Crystal & Symmetry & Case & Theory & Remark & Result \\
\hline
the aqueous cleavage of the Si-N bond of Si(NHSiH3)(OH)2-NHSiH3 (a cluster model of silicon nitride) by two HF & - & 3 further explicit waters, etchant at 1 mol/L, its parts already together, associative path & LC-ωPBE-D3(BJ)/SMD//B3LYP-D4 & this method missed its lab check; the change with temperature is unreliable; ωB97M-V's Si-N barriers are far below those from measured etch rates & log10 of the Eyring rate per bond in s⁻¹ (80 °C, 1 mol/L of preassociated etchant) 4.4 \\
perovskite SrTiO$_3$:In,Nb (1 In_Ti + 1 Nb_Ti per 8 f.u.) & - & minimum-energy configuration among those sampled, fully optimized, P1 symmetry, a ≤ b ≤ c in pseudocubic notation & LDA & not checked against measurements; omits the quantum motion that keeps real SrTiO3 non-polar; includes local shifts around the defects & mean polar displacement of Ti along a 0.075 Å; mean polar displacement of Ti along b 0.015 Å; mean polar displacement of Ti along c 0.010 Å \\
ZrSi2 & Cmcm & Cr migration by the vacancy mechanism, on Zr's site, paired with a vacancy of Zr, axes c < a < b, rich limits set by the pure elements or spontaneous vacancies, ignoring other compounds & PBEsol on r2SCAN geometries & the same calculation in r2SCAN missed its lab check; may not be converged with the cell's size; an upper bound; diffusion in real samples may be far faster & activation energy of diffusion with equilibrium vacancies (Zr-rich) 7.64 eV; activation energy of diffusion with equilibrium vacancies (Si-rich) 5.36 eV \\
GaP (F-43m) at a substitutional Si doping level of 7.7×10²⁰ cm⁻³ (P-site dopant fraction x = 3.12%) & - & periodically repeated neutral dopants, lattice constants fixed at the undoped r2SCAN values, no SOC & HSE06 on r2SCAN geometries & this method missed its lab check & optical effective mass (undoped host with as many holes in rigid bands) 0.451 m_e; unscreened plasma energy (undoped host with as many holes in rigid bands) 1.54 eV \\
gas-phase oxidative addition TaHCp2 + Si2H6 → TaH(SiH3)2Cp2 & - & - & ωB97M-V on a saddle from the learned potential OrbMol-v2 & not checked against measurements; DFT didn't confirm this saddle; strong spin-orbit coupling is left out & transition-state electronic energy relative to the separated reactants (triplet path) 104.0 kJ/mol \\
amorphous In-Ga-Zn oxide (In:Ga:Zn = 1:3:2) & - & mean spectrum of 64 random O atoms, defect-free, 1 eV broadening, energy scale calibrated to ZnO's measured peak & r2SCAN with a full core hole & not checked against measurements; a learned potential made the glass & peak cross-section of the O K-edge absorption (the only peak) 1.03 Mb \\
aniline adsorbed on hydroxylated tetragonal SrTiO3(001), SrO-ended, with 3.3 OH that bridge two Sr and 3.3 lattice OH per nm² & - & 0.83 intact molecules per nm² & ωB97M-V//r2SCAN+rVV10 & not checked against measurements; the real surface's reconstruction is left out; the surface is metastable, as it has a lower form; a bond of the surface opens & adsorption energy (negative if bound) -1.21 eV \\
beta-Si$_3$N$_4$ & - & Hf–vacancy defect pair (Hf$_{\mathrm{Si}}$–V$_{\mathrm{N}}$), 3-coordinate N site, mean N–Si bond length 1.73 Å, spin-only moments 0 μB (charge -1) and 1 μB (charge -2), charge -2 in a higher-lying local minimum & HSE06 & such values missed their lab check & emission width at 0 K (hole capture at charge -2) 0.51 eV \\
Ni(NO)* ⟶ Ni* + NO* dissociation on the Al-terminated (100) facet of NiAl & - & - & r2SCAN+rVV10//rev-vdW-DF2 & this method puts whole depositions too far uphill & reaction energy (each species adsorbed separately) -1.27 eV \\
alpha-Al2O3 & R-3c & C on Al's site next to Zn on Al's site, charge +1, spin 1/2, about C1 symmetry, nucleus: O with 4 Al at 1.87 to 2.02 Å, 2.53 Å from the atom with the most spin & HSE06 & - & net p spin on the atom (in its PAW sphere) 0.075 electrons \\
non-crystalline Sc$_2$O$_3$ & - & one He atom & PBE0-D3(BJ) on r2SCAN+rVV10 geometries & not checked against measurements; a learned potential made the glass; in some cells a lower path may be missing & barrier to permeation (highest point of the easiest path through the glass, relative to the free gas, median over 5 cells) 1.67 eV; barrier to diffusion (highest point of the easiest path through the glass, relative to the lowest site, median over 5 cells) 1.10 eV \\
the gas-phase dissociative ionization e⁻ + S(NHMe)(NEtMe) → S(NEtMe)⁺ + NHMe + 2 e⁻ & - & - & PBE0-D3(BJ)//ωB97X-D3(BJ) & not checked against measurements & thermochemical threshold energy at 0 K 9.82 eV \\